DFT results

HSE06 ΔSCF on r2SCAN+rVV10 geometries run on amorphous Al2O3 with a surface fluorine density of 7.2 nm⁻², surface F atom (bonded to Al; accepting an H bond from O; 0.3 Å above the adsorbate-free surface's top heavy atom) beside intact adsorbed H2O2, surface coverage 0.90 nm⁻² (remark: its lab check passed, but had no case like this; one small patch, and a learned potential made the glass; the surface is metastable, as it has a lower form; a bond of the surface opens) finished: core-level F 1s binding energy (from the vacuum level of the adsorbate-free surface, calibrated to one measured line) = 691.76 eV